Computed values

crystal	space group	case	method	mean atomic volume [Å³ per atom]
Li₂MnSnSe₄	I4̄, tetragonal	-3% biaxial strain in the (001) plane	DFT-r2SCAN	25